Computed values

Task: estimate the LAK on r2SCAN geometries result for an O atom (bonded to 2 In and 1 Ga; 3.87 Å from the defect) at interstitial H (charge +1; as a hydroxyl; nearest metals Zn at 2.3 Å, Ga at 2.4 Å, Zn at 2.9 Å, Zn at 3.0 Å and In at 3.0 Å) in amorphous In-Ga-Zn-O (In:Ga:Zn = 2:1:1) (remark: such values missed their lab check; a learned potential made the glass; the structure isn't a minimum in HSE06).
Answer: ¹⁷O quadrupole coupling constant (C_Q) 4.76 MHz

Task: estimate the ωB97M-V//ωB97X-D3(BJ) result for the gas-phase dissociative ionization e⁻ + WO2Me → W(O)Me + O⁺ + 2 e⁻ (remark: not checked against measurements).
Answer: thermochemical threshold E$_{th}$(0 K) 21.10 eV

Q: What does r2SCAN+rVV10 give for the band of the Hf-O stretch of OH bonded to Hf (one mode per cell) at the reacting site after the step Hf-O-H* + SiH3(NiPr2) → Hf-O-SiH3* + HNiPr2 (earlier: HfCl4 binds at O-H and loses Cl as HCl, then H2O replaces the grafted group's Cl with OH, releasing HCl (three times)) on hydroxylated (101) face of α-cristobalite SiO$_2$ with 4.9 OH nm⁻² present as single silanols (1.6 nm² cell) (remark: the product may have lower forms)?
A: The average interatomic distance in the bonds that stretch is 2.023 angstrom and the longitudinal Cartesian force constant between the bonded atoms is 14.6 eV/Å².

Task: estimate the scalar-relativistic r2SCAN result for the P–Ar pair (neutral atoms, isolated) (lowest electronic state found, positive if the Ar end is positive).
Answer: μ at 2.8 Å separation 0.66 D, μ at 3 Å separation 0.42 D, μ at 3.25 Å separation 0.23 D and μ at 3.5 Å separation 0.12 D